DFT results

HfO8Ti2V (No. 10) was studied in GGA-PBEsol, where its magnetic moment equals 0.1 μB per atom.
Within GGA-PBE, the (001) face of MnS2 (No. 205) (film thickness 5.4 Å) is found to have a largest spin moment on one atom of 3.254 μB.
Within r²SCAN, Sn2AsP (P4/mmm) (remark: doubtful: it includes the strain energy of another functional's geometry) is found to have an energy of mixing from SnP and SnAs in the Fm-3m structure of 13.74 meV/atom.
Zn_Ga (site 2 of 4) in AlGa2Sb3 (No. 1) (1 of 8 replaced) was studied in SevenNet-l3i5 (machine-learned potential), where its substitution energy equals 0.0 eV.